Computed values

Q: What does r2SCAN+rVV10 give for ZnYLa2Te5 in Cmc21?
A: The number of electrons in occupied 5d states per La atom is 2.0, the number of electrons in occupied 4f states per La atom is 0.2, the normalized first moment of the occupied La 4f projected density of states about E<sub>F</sub> is -2.53 eV, the number of electrons in occupied 4d states per Y atom is 2.0, the number of electrons in occupied 3d states per Zn atom is 10 and the normalized first moment of the occupied Zn 3d projected density of states about E<sub>F</sub> is -8.72 eV.

Task: estimate the r²SCAN result for NbGd<sub>3</sub>O<sub>7</sub> in P-1.
Answer: number of electrons in occupied 5d states per Gd atom 1.2, occupied Gd 5d band center relative to the valence band maximum -2.52 eV, number of electrons in occupied 4f states per Gd atom 7.1, occupied Gd 4f band center relative to the valence band maximum -2.23 eV, number of electrons in occupied 4d states per Nb atom 2.5 and occupied Nb 4d band center relative to the valence band maximum -3.88 eV